DFT-r2SCAN run on Yb2AlSi2 (space group P4/mbm) finished: σ_abs/V for a small spherical nanoparticle in water at λ = 400–700 nm = 13 μm²/μm³, σ_abs/V for a small spherical nanoparticle in water at λ = 700–1350 nm = 6.7 μm²/μm³
DFT-r2SCAN run on CaAu4Ge2 (space group C2/m) finished: reflectivity for light of wavelength 450 nm = 58 %, reflectivity for light of wavelength 550 nm = 61 %, reflectivity for light of wavelength 633 nm = 62 %, reflectivity for light of wavelength 650 nm = 62 %
DFT-r2SCAN run on WVNbTi (space group F4̄3m) finished: lightness (L*) = 79, CIELAB a* = 0.00, colour coordinate b* = 2, colour coordinate C* (CIELAB) = 2
DFT-HSE06 run on IrK₃Rb₂O₆ (space group C2/m) finished: computed energy band gap = 1.3 eV
DFT-r2SCAN run on Pa₄SrO₁₀ (space group I4/mmm) finished: DOS(EF) (with SOC) = 0.66 per eV per atom
DFT-r2SCAN run on Zr2Fe5B4 (space group Fmmm) (remark: metallic, and in good metals electrons carry most of the heat) finished: bulk modulus divided by modulus of rigidity = 2.22, speed of sound (longitudinal) = 6.59 km/s, transverse wave speed cT = 3.50 km/s, Debye velocity = 3.91 km/s, Debye temperature = 523 K, κ_min = 1.5 W/mK
DFT-r2SCAN run on Y₆AsP₂S₃ (space group C2/m) finished: average net Bader charge per Y atom = 1.80 e, average net Bader charge per As atom = -1.92 e, average net Bader charge per P atom = -2.04 e, average net Bader charge per S atom = -1.60 e
r2SCAN+U+rVV10 run on PdCuTlCl₅ (space group C2/c) finished: formation energy per atom = -0.8 eV per atom
DFT-r2SCAN run on GaPdMgBa (space group R3m) finished: Bader volume averaged over Ba sites = 33.4 Å^3, Bader volume averaged over Mg sites = 12.2 Å^3, Bader volume averaged over Pd sites = 35.4 Å^3, Bader volume averaged over Ga sites = 25.8 Å^3
DFT-r2SCAN run on Ni₆La₁₂Si (space group Im3̄) finished: mean atomic volume = 27 Å³/atom
DFT-r2SCAN run on Au₅Pd₅Ca₂ (space group Pmmm) finished: shortest Pd–Pd distance = 2.70 Å, NN Pd–Au separation = 2.73 Å, NN Ca–Au separation = 3.07 Å
DFT-r2SCAN run on Al₆Co₅Cr (space group Cmmm) finished: average net Bader charge per Cr atom = -0.41 e, average net Bader charge per Co atom = -2.12 e, average net Bader charge per Al atom = 1.84 e